{"formula": "cubic Y3InP4", "sg": "Pm-3m, No. 221", "xc": "DFT-LDA", "D(E) averaged from about 0.2 eV below to about 0.2 eV above E_F [states/eV per atom]": 0.231, "G_H [GPa]": 51.74, "VRH Young's modulus [GPa]": 130.9, "stiffness matrix element C11 [GPa]": 212.1, "stiffness matrix element C12 [GPa]": 33.43, "stiffness matrix element C44 [GPa]": 35.30}
{"formula": "Zr4SSe6Te", "sg": "P3m1", "xc": "r2SCAN meta-GGA", "theoretical energy gap [eV]": 0.00}